Simulation summary

DFT (PBEsol) gives TaWN$_2$ (11$\bar{2}$0) (P$\bar{6}$m2) (film thickness 7.3 Å) a density of states within about 0.2 eV of the Fermi energy of 0.444 states/eV per atom.
BLYP gives a neutral Ga interstitial in Ga2S2Te (I41md) (30-atom cell, from the pure elements) (remark: doubtful: it includes the strain energy of another functional's geometry) an energy of formation of 1.78 eV.
GLLB-SC predicts that ordered GeSe$_{0.5}$Te$_{0.5}$ (Cm) (remark: doubtful) has a directional harmonic mean hole mass ⟨1/m$_h$*⟩⁻¹ of 0.255 mₑ.
DFT (PBE) predicts that a neutral vacancy on the platinum sublattice in L1₁-ordered PtCu (32 atoms/cell) has an average nearest-neighbor outward relaxation at the defect site of -0.049 Å and a maximum displacement of a host atom from its unrelaxed position of 0.057 Å.
DFT (PBEsol) gives a zirconium substitutional on yttrium in TbYFe$_4$ (F$\bar{4}$3m) (substituted fraction x = 1/4) a net spin magnetic moment per cell of 48.19 μ_B and a largest local spin magnetic moment μ$_{spin}$ of 5.706 μ_B.
r2SCAN meta-GGA gives a bismuth substitutional on hafnium in ordered Hf$_{0.5}$Zr$_{0.5}$O$_2$ (P$\bar{4}$m2) (x_Bi = 25%) a net spin magnetic moment per cell of 1 μ_B and a largest local spin magnetic moment μ$_{spin}$ of 0.177 μ_B.
RPBE gives a bismuth substitutional on sulfur in wurtzite cadmium monosulfide (substituted fraction x = 1/18) a computed energy separation between the highest filled and lowest empty states of 0.000 eV.
MACE-MPA-0 (machine-learned potential) predicts that Ag$_2$TaSbO$_6$ (R$\bar{3}$) has a volume of 12.5 Å^3/atom.
WC predicts that orthorhombic iron diselenide has a computed bandgap of 0.29 eV. In the lab, FeSe2 (Pnnm) shows a band gap of 0.9 eV.
RPBE predicts that Sc$_3$AlGa$_2$N$_6$ (C2/m) (remark: doubtful: it includes the strain energy of another functional's geometry) has a ΔE$_{mix}$ vs. P4/mmm ScAlN$_2$ and P4/mmm ScGaN$_2$ of -0.910 meV per atom.
PET-OMAD-S (machine-learned potential) gives HfTiCN (P3m1) a volume of 10.8 Å^3/atom.
DFT (PBEsol) gives zinc blende tin monocarbide (110) (hydrogen-terminated film, 3.6 Å thick) an ionisation energy of 4.99 eV.
PET-OMAD-S (machine-learned potential) gives Al$_3$BAs$_4$ (11$\bar{2}$0) (R3m) (film thickness 9.6 Å) a γ$_{surf}$ of 0.60 J/m2.
DFT (PBE) predicts that PdTeSe (P3m1) has a density of states within about 0.4 eV of the Fermi energy of 0.473 states/eV per atom.
DFT (PBEsol) predicts that Cd$_3$Hg$_3$Se$_2$STe$_3$ (Cm) has a highest phonon frequency at q = 0 for the cell used in the calculation of 256.9 cm-1 and a ΔE$_{mix}$ vs. R3m CdHgSeTe and R3m CdHgSTe of -0.679 meV per atom.
r2SCAN+rVV10 predicts that WMoSeTe3 (P3m1) has a computed largest gap near E$_F$ of 0.764 eV and a computed energy separation between the highest filled and lowest empty states of 0.764 eV.
PBE+D3(BJ) predicts that W$_3$S$_4$Se$_2$ (Cm) has a volume of 18.2 Å^3/atom.
PET-OMAD-S (machine-learned potential) predicts that Cd2Zn2TeSe3 (R3m) has a Hill-averaged shear modulus G$_H$ of 18.81 GPa, a VRH-averaged elastic modulus E of 50.39 GPa, a single-crystal elastic constant C11 of 81.09 GPa, a single-crystal elastic constant C12 of 38.69 GPa, a single-crystal elastic constant C13 of 35.14 GPa and a single-crystal elastic constant C33 of 91.48 GPa.
r2SCAN meta-GGA predicts that Pt$_3$Ga$_7$ (Im$\bar{3}$m) has a density of states within about 0.4 eV of the Fermi energy of 0.221 states/eV per atom.
r2SCAN meta-GGA gives the (010) surface of InAl2AsBi2 (Cm) (4.5 Å film) an electron affinity χ of 3.47 eV.
DFT (PBE) gives NaCl-type chromium(II) telluride (001) (film thickness 14.3 Å) a computed bandgap of 0.00 eV. As measured, bulk CrTe (B8_1 (NiAs type), P63/mmc) has a band gap of 0 eV (metallic, no gap).
GLLB-SC predicts that Be$_2$Zn$_4$Te$_2$SSe$_3$ (Cm) has a computed bandgap of 1.94 eV.
DFT (PBE) predicts that Ba3SrBi2 (Immm) (remark: without LO-TO splitting) has a highest phonon wavenumber at q = 0 (without LO–TO splitting) of 110 cm-1.
PBE+D3(BJ) gives Ga$_2$AlAs$_3$ (11$\bar{2}$0) (P3m1) (film thickness 10.2 Å) (remark: doubtful: it includes the strain energy of another functional's geometry) a γ$_{surf}$ of 0.85 J/m2.
HSE06@PBE predicts that a free-standing 2D crystal of ordered In$_{0.5}$Ga$_{0.5}$Se (R3m) (layer number N = 1) has a computed bandgap of 2.35 eV.
DFT (PBEsol) predicts that Na3PN2O6 (Imm2) has a mean high-frequency relative permittivity of 2.512 and an orientationally averaged refractive index in the long-wavelength limit of 1.585.
DFT (PBEsol) gives Ga$_3$AsSb$_2$ (11$\bar{2}$0) (P3m1) (film thickness 8.5 Å) an ionisation energy of 4.69 eV.
HSE06+D3(BJ) gives a neutral selenium-on-tellurium antisite in ordered CdSe$_{0.5}$Te$_{0.5}$ (R3m) (-1.2% biaxial strain in the (0001) plane (cubic {111}), 28-atom supercell) a computed largest gap near E$_F$ of 1.098 eV and a computed energy separation between the highest filled and lowest empty states of 1.098 eV.
DFT (PBEsol) predicts that a neutral aluminum-on-indium antisite (site 1 of 2) in ordered In$_{0.4}$Al$_{0.6}$P (Cm) (30 atoms/cell) has an average nearest-neighbor outward relaxation at the defect site of -0.135 Å and a maximum displacement of a host atom from its unrelaxed position of 0.148 Å.
DFT-LDA predicts that dhcp Co (P63/mmc) has a density of states within about 0.2 eV of the Fermi energy of 0.941 states/eV per atom, a spin polarization around the Fermi energy of -61.67 % and a largest local spin magnetic moment μ$_{spin}$ of 1.611 μ_B. When Co (phase not stated) is measured, the ordered moment is 1.71 μB (for Co, spin moment, 3d plus 4s, neutron diffraction).
PBE+D3(BJ) predicts that a thin film exposing the (11$\bar{2}$0) face of ordered Mg$_{0.5}$Zn$_{0.5}$O (around 8 Å thick, {110} surface in the parent cubic setting, substitutional Sn on the outermost Zn sites) has an ionisation energy of 5.03 eV.
DFT-LDA gives InAl$_2$BP$_4$ (11$\bar{2}$0) (P3m1) (film thickness 7.5 Å) (remark: doubtful: it includes the strain energy of another functional's geometry) a γ$_{surf}$ of 0.56 J/m2.